r²SCAN+rVV10 predicts that Si–Sr–O–N glass (38.6 at.% Si, 2.5 at.% Sr, 17.7 at.% O and 41.3 at.% N) (remark: a learned potential made the glass) has a density of 2.959 g/cm³, a Young's modulus of 177 GPa, a mean coordination of the cations of 4.21, a mean bond length of 1.826 Å and a formation energy of -1.59 eV/atom.

r²SCAN with HSE06's shift gives AgGeSiS glass (atomic ratio Ag:Ge:Si:S = 20:19:11:50) (remark: a learned potential made the glass; this method failed a lab check: Tauc gap, between like materials) a computed Tauc gap of 1.56 eV.

r²SCAN with HSE06's shift gives Al23.5Si11.9Ti1.9O62.8 glass (remark: a learned potential made the glass) a computed Tauc gap of 4.16 eV and a refractive index at 633 nm of 1.631.

r²SCAN+rVV10 gives Si–Al–O–N glass (24.4 at.% Si, 15.6 at.% Al, 36 at.% O and 24 at.% N) (remark: a learned potential made the glass) a density of 2.876 g/cm³, a Young's modulus of 162 GPa, a mean coordination of the cations of 4.09, a mean bond length of 1.744 Å and a formation energy of -2.22 eV/atom.

r²SCAN+rVV10 predicts that Ta16.4Bi13.1Ti3.3O67.2 glass (remark: a learned potential made the glass) has a density of 8.035 g/cm³, a Young's modulus of 77.7 GPa, a mean coordination of the cations of 5.80, a mean bond length of 2.125 Å and a formation energy of -2.52 eV/atom.

r²SCAN with HSE06's shift predicts that SiNOH glass (atomic ratio Si:N:O:H = 43:40:7:10, 2.879 g/cc) (remark: a learned potential made the glass; this method failed a lab check: refractive index) has a refractive index at 633 nm of 2.273.

r²SCAN+rVV10 gives SbTeSeS glass (atomic ratio Sb:Te:Se:S = 11:24:58:7) (remark: a learned potential made the glass) a density of 4.840 g/cm³, a Young's modulus of 15.3 GPa, a mean bond length of 2.551 Å and a formation energy of 0.0357 eV/atom.

r²SCAN+rVV10 gives BCN:H glass (22 at.% B, 8 at.% C, 22 at.% N and 48 at.% H, 2.335 g/cc) (remark: a learned potential made the glass) a Young's modulus of 260 GPa, a mean coordination of 3.79, a mean bond length of 1.524 Å, a formation energy of -0.289 eV/atom and a pressure of 30 GPa.